Task: estimate the hybrid DFT (HSE06) result for KGdHfO4 [Pbcm].
Answer: computed band gap 5.5 eV

Q: What does r2SCANh give for Be6 Cd27 Ga2 S35 [P1]?
A: The computed band gap is 0.9 eV.

Task: estimate the DFT (r2SCAN) result for Ga2 N4 Sn1 Zn1 [I-42m].
Answer: computed band gap 1.1 eV

Q: What does HSEsol give for LiSr8In14SbSe16S16 [Pm]?
A: The computed band gap is 1.8 eV.